Hf3Zr5Au8In4 (Amm2) / PBEsol / longitudinal speed of sound in a polycrystal 4.211 km/s / transverse speed of sound in a polycrystal 2.205 km/s / elastic Debye temperature 271.9 K
CaPbMo2O8 (I-4) / PBEsol / formation energy -2.21 eV/atom